Within r²SCAN, AlRhV6 in Pm-3 is found to have an interband ε2 (0.5 eV) of 106, an interband ε2 (0.75 eV) of 62, an interband ε2 (1 eV) of 67, an interband ε2 (1.25 eV) of 70, an interband ε2 (1.5 eV) of 47 and an interband ε2 (2 eV) of 33.

La2InBi in Cmcm was studied in r2SCAN+rVV10, where its interband ε2 (0.5 eV) equals 13, its interband ε2 (0.75 eV) equals 15, its interband ε2 (1 eV) equals 14, its interband ε2 (1.25 eV) equals 13, its interband ε2 (1.5 eV) equals 14 and its interband ε2 (2 eV) equals 14.

Within r²SCAN, Au5Zr4Mg in P4/mmm is found to have an interband ε2 (3 eV) of 8.0 and an interband ε2 (5 eV) of 8.0.

ordered IrGa0.5Al1.5 in Pmc2_1 was studied in r²SCAN, where its interband ε2 (0.5 eV) equals 16, its interband ε2 (0.75 eV) equals 11, its interband ε2 (1 eV) equals 11, its interband ε2 (1.25 eV) equals 11, its interband ε2 (1.5 eV) equals 9.4 and its interband ε2 (2 eV) equals 11.